## Mn substituting for Ir at the Σ5 (310)[001] symmetric tilt grain boundary in CsCl-type IrAl, one solute atom per 0.85 nm²
RPBE results
remark: not checked against measurements
impurity segregation energy at the most favourable site with respect to a substitutional lattice site in bulk IrAl (negative = exothermic): 0.19 eV